First-principles data

[PBEsol] AgCuAl3 [P3m1]: electronic density of states near the Fermi level (within about 0.4 eV) = 0.281 states/eV per atom
[PET-OMAD-S (machine-learned potential)] ZrWO5 [Pmn21], +3.6% biaxial strain in the (010) plane: elastic strain energy = 33.94 meV atom⁻¹, avg. in-plane stress (+ = tension) = 8.758 GPa
[AM05] TiTaVSi6 [P2], -3% (001) biaxial strain: volume per atom = 12.8 Å³ per atom
[SevenNet-l3i5 (machine-learned potential)] MoWN2 [P3m1]: compression modulus = 350 GPa
[PBEsol] HfZr2TiO8 [P-42m], at p = 10 GPa: change in cell volume = -3.911 %
[PBEsol] InAuO [Cmme]: volume per atom = 19.7 Å³ per atom
[PBEsol] GaAl2N3 [P3m1], P3m1 site ordering, fraction of unlike pairs = 33%: energy relative to the ordered P63mc structure = -0.048 meV atom⁻¹
[PBEsol] HfAu2 [I4/mmm]: electronic density of states near the Fermi level (within about 0.2 eV) = 0.479 states/eV per atom, average Fermi velocity = 3.038 10⁵ m/s